Simulation summary

Q: What does RPBE on r2SCAN geometries give for dissolved Fe in WC in P$\bar{6}$m2 (element-rich limits at μ$_i$ = μ$_i$(pure element) or where a vacancy formation energy reaches zero, other compounds neglected) (remark: the same calculation in r2SCAN missed its lab check)?
A: The W-rich equilibrium activation enthalpy of diffusion via V_W, with its most stable site as the zero of energy is 9.44 eV and the equilibrium E$_a$ for W-vacancy-assisted diffusion from the ground-state site, C-rich is 9.03 eV.